With DFT (PBEsol), we obtain for Sc₂GeO₅ (#36) (remark: doubtful) a directionally averaged hole effective mass (harmonic mean) of 1.670 m_0.
Calculations on Na₂LiRhCl₆ (#146) (+0.8% strain applied along the [0001] axis) with DFT (PBEsol) yield a theoretical band gap of 2.0 eV.
Calculations on CsKS (#166) with MACE-MPA-0 (machine-learned potential) yield a Hill-averaged shear modulus G_H of 8.45 GPa, a Young's modulus E in the Hill approximation of 21.38 GPa, a C11 of 24.72 GPa, a C12 of 9.62 GPa, a C13 of 10.88 GPa and a C33 of 24.33 GPa.
Calculations on platinum monoboride (PtB) (#139) with DFT (PBEsol) yield a theoretical band gap of 0.0 eV.
With DFT (PBEsol), we obtain for zirconium carbosulfide (Zr₂CS) (#160) a lowest optical phonon frequency at Γ (imaginary shown as negative) of 190.6 cm⁻¹.
Calculations on KMg₂BO₃Br₂ (#155) with DFT (PBEsol) yield a theoretical band gap of 4.4 eV.
Calculations on ordered LiMg₀.₅Cd₀.₅As (#115) with DFT (LDA) (remark: doubtful: it includes the strain energy of another functional's geometry) yield an enthalpy of formation of -0.6 eV/atom.
Calculations on Sr₂Ir₂AlSi (#99) (-3% biaxial strain parallel to (001)) with DFT (PBEsol) yield a lowest optical phonon frequency at Γ (imaginary shown as negative) of 103.5 cm⁻¹.
Calculations on ordered LaCl₁.₅I₁.₅ (#174) with DFT (PBEsol) yield an enthalpy of formation of -2.1 eV/atom.
With vdW-DF2, we obtain for Y2PtP (Amm2) an electronic DOS in a window of about ±0.2 eV centered on the Fermi energy of 0.535 states/eV per atom and a ⟨v_F⟩ of 3.970 10⁵ m/s.
With HISS+SOC, we obtain for Ta₃In (#123) a lowest optical phonon frequency at Γ (imaginary shown as negative) of 118.0 cm⁻¹.
Calculations on TiMo3C2N2 (I4/mmm) with DFT (r2SCAN) yield a ρ of 7.983 g/cm^3, an average distance from each atom to its closest neighbor of 2.146 Å, a cell parameter a of 4.310 Å, a length of lattice vector c of 8.683 Å and a mean distance between the molybdenum site and the 6 closest atoms of 2.165 Å.
Calculations on YMo2Si2C (P4/mmm) with rSCAN yield a mean atomic volume of 16 Å³ per atom.
Calculations on ordered ZnSe₀.₁₂₅Te₀.₈₇₅ (#156) (-1% biaxial strain parallel to (101̄0)) with hybrid DFT (HSE06) yield a lowest optical phonon frequency at Γ (imaginary shown as negative) of 20.88 cm⁻¹.
Calculations on ZrPtSSe3 (Pm) (on the lattice of TiPtSSe3) with r2SCAN+D3(BJ) yield a lowest optical phonon frequency at Γ (imaginary shown as negative) of 88.38 cm⁻¹.
With PET-OMAD-S (machine-learned potential), we obtain for strontium hafnate (SrHfO₃) (#148) (+1% biaxial strain parallel to (0001)) a strain energy of 2.636 meV per atom and a direction-averaged in-plane stress σ_ip (positive for tension) of 2.874 GPa.
Calculations on Pd₂B (#194) with RPA@r2SCAN yield an enthalpy of formation of -0.1 eV/atom.
Calculations on SrSnF₆ (#225) with DD-r2SCANH yield a theoretical min. direct gap of 12.88 eV.
Calculations on W₃Ge₄Si₂ (#21) with PET-MAD-S 1.6 (machine-learned potential) yield a mean atomic volume of 14 Å³ per atom.
With optB88-vdW, we obtain for HfZrPtSe₆ (#156) (shear strain of +3.38% between the [112̄0] and [11̄00] directions) a strain energy of 4.031 meV per atom and a shearing stress (τ) of 1.550 GPa.
With TPSS, we obtain for HfIr3 (Pm-3m) (+1.5% shear strain between [001] and [110]) an electronic DOS in a window of about ±0.2 eV centered on the Fermi energy of 0.684 states/eV per atom and a ⟨v_F⟩ of 4.932 10⁵ m/s.
Calculations on SnSi₂ (#141) with DFT (r2SCAN) yield a mean atomic volume of 25 Å³ per atom.
Calculations on ordered Ba₀.₅Ca₀.₅AuAs₀.₇₅P₀.₂₅ (#8) (under an applied pressure of 2 GPa) with HISS yield a mean atomic volume of 23 Å³ per atom.
With DFT (PBEsol), we obtain for RbLiCaSe2 (I-4m2) a conduction-band effective mass of 0.28 m_0.